First-principles data

Crystal  Symmetry  Case  Functional  Work function [eV]
Mg1 Rh1 Ru1 Si1  F4̄3m, cubic  (110) facet, 8.4 Å film  r2SCAN+SOC  4.3